Simulation summary

1. ordered ZrSe₀.₅S₀.₅ (Pc, No. 7): SevenNet-0+D3(BJ) (machine-learned potential) bulk modulus 142 GPa
2. RuPt3Cu2Al2 (Fmmm): r2SCAN (remark: doubtful: the cell and its end members may not have kept one structure) Pt₂CuAl–Ru₂CuAl mixing energy (P4/mmm endmembers as reference) 24.05 meV atom⁻¹
3. Ba3Cu2Fe2O5Se2 (I4/mmm), neutral Se vacancy, 28-atom cell: PBEsol (remark: not the ground state) average outward movement of the atoms coordinating the defect site -0.213 Å, maximum atomic displacement in the host lattice 0.223 Å
4. ordered Sr₀.₅Ca₀.₅O₂(010) slab (C2/m, No. 12), 7.1 Å thick layer: vdW-DF3-opt1 calculated minimum direct band gap 1.867 eV
5. ordered HfTe₀.₅Se₃.₅ (Pm, No. 6): PET-OMAD-S (machine-learned potential) transverse sound velocity v_t of the polycrystalline aggregate 2.188 km s⁻¹, Θ_D (elastic) 247.1 K
6. TaIr(001) slab (Pmma, No. 51), 14.4 Å thick layer: PBEsol WF 4.7 eV
7. BiSb₂GaTe₆ (P1, No. 1), Te-site As (site 2 of 6), substitution level 1/18: rVV10 (remark: doubtful: the cells may differ in a second way, such as a distortion that only some of them made, so their differences needn't come from the stated change) lattice constant a 4.337 Å, cell parameter along the b axis 7.540 Å, unit-cell parameter c 10.51 Å, average distance from the dopant atom to the nearest neighboring atom 2.516 Å, relative change in volume per atom -0.005 %
8. metallic silver(311) slab, 4.9 Å thick layer: LDA (remark: doubtful: it includes the strain energy of another functional's geometry) surface energy 1.3 J m-2 [measured: Ag (Fm-3m): mean surface energy = 1.14 J/m² (crystal-vapor)]
9. ordered Sn₀.₅Ge₀.₅SeS (P1, No. 1): LDA harmonic average of the effective mass of holes over crystal directions 0.531 m₀
10. Ta₄MoS₃Se₇ (Cm, No. 8), S-site Sb (site 1 of 3), substitution level 1/9: r2SCAN+D3(BJ) lattice constant a 5.869 Å, cell parameter along the b axis 3.386 Å, unit-cell parameter c 31.69 Å, mean dopant–neighbour distance over the 3 closest atoms 2.860 Å, relative change in volume per atom 0.441 %
11. K₄HClBr₂ (P2/m, No. 10), Cl-site O, substitution level 1/4: PBEsol (remark: doubtful: differences from other cells or methods may come from unequal k-meshes, smearings or other settings) maximum local spin moment 0.792 μ_B
12. La₂Ir₂Cu (Immm, No. 71): PET-MAD-S 1.6 (machine-learned potential) G_VRH 25.19 GPa, VRH Young's modulus 69.60 GPa, Voigt-Reuss-Hill Poisson ratio ν_VRH 0.382, longitudinal sound speed in the polycrystalline material 3.381 km s⁻¹, transverse sound velocity v_t of the polycrystalline aggregate 1.479 km s⁻¹, Θ_D (elastic) 180.4 K
13. SiBiTe₃ (P3̄1m, No. 162): vdW-DF-C09 formation energy -0.2 eV per atom
14. Mg2HfGa5 (C2/m): r2SCAN lattice constant a 5.684 Å, cell parameter along the b axis 5.679 Å, unit-cell parameter c 9.040 Å
15. CoNi5 (Amm2), Al substituting for Ni (site 5 of 5), 1 in 30: r2SCAN density of states within about 0.4 eV of the Fermi energy 1.172 states/eV per atom, DOS spin polarization near E_F -73.40 %, maximum local spin moment 2.050 μ_B
16. CaMnCl₆ (C2, No. 5), sheet, 1-layer: rVV10 conduction band minimum below the vacuum level 6.1 eV